Computed values

With r2SCAN meta-GGA, we obtain for I bound to the Si vacancy in iridium monosilicide (IrSi) in Pnma, No. 62 (I next to 6 Ir and 4 Si) a shortest iodine-iridium distance of 2.60 Å, a shortest iodine-silicon distance of 2.95 Å and a distance from I to the nearest ideal Si lattice site (vacant) of 0.15 Å.